Q: What does HSE give for IrCo6Ni5 [Cmmm, no. 65] (remark: doubtful: it includes the strain energy of another functional's geometry)?
A: The ΔHf is -0.10 eV per atom.

Q: What does r2SCAN+rVV10 give for BaSr2Cd3O6 [C2, no. 5]?
A: The ΔHf is -2.05 eV per atom.

Q: What does LDA give for NbRe2Se2Te4 [P3m1] (remark: doubtful: it includes the strain energy of another functional's geometry)?
A: The ΔHf is -0.16 eV per atom.

Q: What does LDA give for Ta6GeSb [Pm-3, no. 200]?
A: The ΔHf is -0.15 eV per atom.

Q: What does GGA-PBEsol give for Zr2CoNiPb2 [P-4m2, no. 115]?
A: The ΔHf is -0.32 eV per atom.

Q: What does r2SCAN+D4 give for Al5Sb3Se3 [Pmm2] (remark: doubtful: it includes the strain energy of another functional's geometry)?
A: The ΔHf is -0.53 eV per atom.

Q: What does r²SCAN give for LaBiS [P4/nmm, no. 129] (remark: doubtful: it includes the strain energy of another functional's geometry)?
A: The ΔHf is -1.70 eV per atom.

Q: What does TM give for PtVGeSi [P4mm]?
A: The ΔHf is -0.39 eV per atom.

Task: estimate the r²SCAN result for PdSiS [Pca21].
Answer: ΔHf -0.58 eV per atom

Task: estimate the HSE result for Co4Pt4Ni [I4/mmm] (remark: doubtful: it includes the strain energy of another functional's geometry).
Answer: ΔHf -0.21 eV per atom

Task: estimate the r²SCAN result for TaMoCo3Ni3 [Amm2, no. 38].
Answer: ΔHf -0.07 eV per atom

Q: What does MS-PBEl give for Cr5Mo4Fe [P4/mmm, no. 123] (remark: doubtful: it includes the strain energy of another functional's geometry)?
A: The ΔHf is 0.17 eV per atom.

Task: estimate the GGA-PBEsol result for PtPdSb4 [Fd-3m].
Answer: ΔHf -0.30 eV per atom

Task: estimate the HSE result for FeCoMn4 [P2_1/m, no. 11] (remark: doubtful: it includes the strain energy of another functional's geometry).
Answer: ΔHf 0.25 eV per atom

Q: What does HSE give for MnFeCo3Ni2Pd [C2/c, no. 15] (remark: doubtful: it includes the strain energy of another functional's geometry)?
A: The ΔHf is -0.25 eV per atom.

Q: What does HSE give for Cs2KZrOF5 [I4mm, no. 107]?
A: The ΔHf is -3.26 eV per atom.

Task: estimate the LDA result for ScBiGa2O6 [P-3] (remark: doubtful: it includes the strain energy of another functional's geometry).
Answer: ΔHf -2.39 eV per atom

Q: What does OFR2 give for Hf3Mn2Ag [P4/mmm, no. 123]?
A: The ΔHf is -0.16 eV per atom.

Q: What does GGA-PBEsol give for SrZnC2O6 [R-3, no. 148]?
A: The ΔHf is -1.91 eV per atom.

Q: What does HSE give for GeSn3S7Te [P3m1] (remark: doubtful: it includes the strain energy of another functional's geometry)?
A: The ΔHf is -0.25 eV per atom.

Task: estimate the r²SCAN result for ordered In0.5Ga0.5P [R3m, no. 160] (R3m order with 38% unlike pairs).
Answer: ΔHf -0.40 eV per atom

Q: What does RPA@r2SCAN give for NbRuCu [I4mm]?
A: The ΔHf is -0.11 eV per atom.

Q: What does HSE give for Sc3Ag2Cu [P-3m1, no. 164]?
A: The ΔHf is -0.27 eV per atom.

Task: estimate the OFR2 result for Pt3Cu5 [Cmmm, no. 65] (remark: doubtful: it includes the strain energy of another functional's geometry).
Answer: ΔHf -0.13 eV per atom